DFT results

## Sr2(CN2)Cl2 (C2/m), at 600 K
r²SCAN results
phonon frequency at 50% of cumulative κ$_{lat}$ (grain size 100 nm): 64 cm-1
phonon frequency at 90% of cumulative κ$_{lat}$ (grain size 100 nm): 136 cm-1

## orthorhombic CoPSe (#61)
r²SCAN results
remark: without LO-TO splitting
highest phonon wavenumber at q = 0 (without LO–TO splitting): 453 cm-1

## cubic Na$_3$AsS$_3$ (#198)
r²SCAN results
high-frequency dielectric constant ε$_∞$: 4.15
lattice contribution to the permittivity ε$_{latt}$: 5.75
n: 2.04
double refraction: 0.000
normal-incidence reflectivity from ε$_∞$: 0.117
electronic polarisability: 19.0 Å³ per formula unit

## TiAl3-type Pd$_3$Ta
r²SCAN results
root-mean-square displacement of Ta along one axis at 298 K: 0.061 Å
root-mean-square displacement of Pd along one axis at 298 K: 0.064 Å